First-principles data

We ran r2SCANh on SrTa2O6 (P-31m) (+2.4% biaxial strain in the (10-10) plane, other dimensions held) and found that its computed smallest direct gap is 5.764 eV. As measured, unstrained SrTa2O6 (orthorhombic, Pnma) has a band gap of 4.4 eV.
When O2 Sn1 Zn1 (Imma, No. 74) is calculated with HSE06+D3, the computed smallest direct gap is 2.627 eV.
When Pb5 Se2 Sn2 Te5 (R3m, No. 160) (at a pressure of 3 GPa) is calculated with hybrid DFT (HSE06), the computed smallest direct gap is 0.594 eV.
When As2 P1 Sb1 Si2 Zn2 (C2, No. 5) is calculated with DFT (r2SCAN), the computed smallest direct gap is 1.076 eV.
When As4 N6 O1 (Pnnm, No. 58) is calculated with hybrid DFT (HSE06), the computed smallest direct gap is 4.136 eV.
We ran DFT-PBEsol on Bi2 Ge1 O5 (Cmc2₁, No. 36) (under biaxial strain of -1% in the (100) plane) and found that its computed smallest direct gap is 2.636 eV. As measured, Bi2 Ge1 O5 (orthorhombic, Cmc21) has an optical gap of 3.35 eV (powder, nanostructure, from absorption edge near 370 nm, nanosheet microflowers, UV-vis diffuse reflectance).
We ran OFR2 on C₁₈H₁₂N₂O₂ (C2, No. 5) (at a pressure of 2 GPa) and found that its computed smallest direct gap is 2.778 eV.
When Ge1 Pb4 Se3 Te2 (R-3m, No. 166) is calculated with hybrid DFT (HSE06), the computed smallest direct gap is 0.685 eV and the mh* (harmonic average over directions) is 0.116 mₑ.
When S4 Se6 Sn3 Zr2 (P3m1, No. 156) is calculated with rev-vdW-DF2, the computed smallest direct gap is 0.708 eV.
When Ge1 O8 Sc1 Si1 Ta1 (I-4m2, No. 119) (+2.4% (001) biaxial strain, out-of-plane dimension fixed) is calculated with B3LYP, the computed smallest direct gap is 5.766 eV.
We ran M05-2X on Au1 Ga1 S2 (P4₂/m, No. 84) (constrained to the AuAlS₂ lattice) and found that its computed smallest direct gap is 6.870 eV.
When Ba2 Nb1 O6 Tl1 (R-3, No. 148) is calculated with DD-r2SCANH, the computed smallest direct gap is 4.531 eV.
We ran TPSSh on Cd5ZnS2Te4 (Cm) and found that its computed smallest direct gap is 1.280 eV.
When Cd1 Se3 Zn2 (P3m1, No. 156) is calculated with B1WC, the computed smallest direct gap is 1.698 eV.
We ran HSE12s on CaCu2Te2 (P-3m1) and found that its computed smallest direct gap is 2.396 eV and its mh* (harmonic average over directions) is 0.271 mₑ.
When AlAsSiS (P3m1) (-1% biaxial strain in the (0001) plane) is calculated with HSE06+D3, the computed smallest direct gap is 2.903 eV, the mh* (harmonic average over directions) is 0.560 mₑ, the median optical excitation energy is 5.916 eV, the elastic strain energy is 2.274 meV/atom and the avg. in-plane stress (+ = tension) is -1.604 GPa.